First-principles data

GGA-PBEsol predicts that an atomic H adsorbate on the (100)-oriented surface of TiN (titanium mononitride) (space group Fm-3m) (unreconstructed, with the step along [010], on the vicinal (501) surface with terraces 10.5 Å wide, one H per 8.4 Å of step, with H in the terrace's middle, bonded to 1 Ti of the terrace) has a perpendicular distance d⊥ above the bulk-terminated terrace of 1.82 Å and a minimum H-Ti distance of 1.77 Å.
GGA-PBEsol predicts that adsorbed atomic F on the (110) surface of W (space group Im-3m) (unreconstructed, with the step along [1-11], on the vicinal (5 4 -1) surface with terraces 11.6 Å wide, one F per 8.2 Å of step, with F in the terrace's middle, bonded to 3 W of the terrace) has a perpendicular distance d⊥ above the bulk-terminated terrace of 1.44 Å and a minimum F-W distance of 2.12 Å.
GGA-PBEsol gives an atomic Cl adsorbate on the (111)-oriented surface of Rh (rhodium metal) (space group Fm-3m) (unreconstructed, with the B step (close-packed, with a triangular microfacet), on the vicinal (332) surface with terraces 12.3 Å wide, one Cl per 8.0 Å of step, with Cl in the terrace's middle, in an hcp hollow, bonded to 3 Rh of the terrace) a perpendicular distance d⊥ above the bulk-terminated terrace of 1.80 Å and a minimum Cl-Rh distance of 2.39 Å.
GGA-PBEsol gives a foreign Al atom on the (111) crystal face of Co (cobalt) (space group Fm-3m) (unreconstructed, with the B step (close-packed, with a triangular microfacet), on the vicinal (332) surface with terraces 11.3 Å wide, one Al per 7.3 Å of step, with Al as an adatom on the terrace, in an hcp hollow) a perpendicular distance d⊥ above the bulk-terminated terrace of 1.81 Å and a minimum Al-Co distance of 2.36 Å.